WC-type MoC, +1% [0001] uniaxial strain | GGA-PBE | volume: 10.5 Å³/atom
Ge$_{3}$SnC$_{4}$ (No. 156) | GFN1-xTB (tight binding) | density of states within about 0.2 eV of the Fermi level: 0.468 states/eV per atom
LaY (R3m), -1.5% biaxial strain in the (0001) plane, other dimensions held | r²SCAN | density of states within about 0.2 eV of the Fermi level: 1.409 states/eV per atom | energy relative to the unstrained cell: 4.285 meV/atom | mean in-plane stress, positive in tension: -1.325 GPa
MoTaSe$_{4}$ (No. 10) | r2SCAN+rVV10 (remark: doubtful: it includes the strain energy of another functional's geometry) | formation energy: -0.70 eV/atom